Calculated properties

rhombohedral Hf2ZnHgO6 (space group R3, rhombohedral); PBEsol (remark: doubtful: the cell and its end members may not have kept one structure); alloy formation enthalpy from the R32 parent compounds HfZnO3 and HfHgO3: -8.003 meV/atom